formula, system, method, remark, net s spin on the atom (in its PAW sphere) [electrons], net p spin on the atom (in its PAW sphere) [electrons], net d spin on the atom (in its PAW sphere) [electrons]
amorphous 2:1:3 indium-gallium-zinc oxide, "Zn atom (neighbours O at 1.89, 1.95 and 1.99 Å; nearest metal In at 2.80 Å; 1.53 Å from the defect) at an O vacancy (charge +1; the missing O was bonded to 1 In and 2 Zn; nearest metals Zn at 1.5 Å, In at 2.0 Å, Zn at 2.6 Å, Zn at 3.3 Å and Zn at 3.4 Å)", r²SCAN, a learned potential made the glass; it may ionize in a larger cell; this form is never the stable one in HSE06, 0.015, 0.022, 0.017